{"formula": "NaMn₄B₄", "sg": "P4₂/n, tetragonal", "xc": "r2SCAN meta-GGA", "formation energy from the elements [eV per atom]": -0.12}
{"formula": "K2ZnO2", "sg": "Ibam", "xc": "HSE06 hybrid DFT", "calculated smallest direct band-gap energy Eg,dir [eV]": 3.71}
{"formula": "Cs₂Li₆Sb₂Te", "sg": "R-3m, rhombohedral", "xc": "r²SCAN+rVV10", "formation energy from the elements [eV per atom]": -0.77}
{"formula": "Mg₃Pt₆Ga₂Pb", "sg": "I4/mmm, tetragonal", "xc": "r2SCAN meta-GGA", "net spin moment [μB per atom]": 0.00}
{"formula": "La₃Pt₈Bi", "sg": "R3m, rhombohedral", "xc": "r2SCAN meta-GGA", "formation energy from the elements [eV per atom]": -0.97}
{"formula": "La₂Pt₆Si", "sg": "P4mm, tetragonal", "xc": "DFT-LDA", "crystallographic density Dx [g cm⁻³]": 15.19, "E_hull (compound itself excluded from the hull) [meV atom⁻¹]": 39, "density of states at the Fermi energy [per eV per atom]": 0.34}
{"formula": "AcNiC₂", "sg": "Pmc2₁, orthorhombic", "xc": "r2SCAN meta-GGA", "cell volume per atom [Å^3/atom]": 15.0}
{"formula": "Ac₂FeAlO₆", "sg": "R-3, rhombohedral", "xc": "HSE06 hybrid DFT", "net spin moment [μB per atom]": 0.00}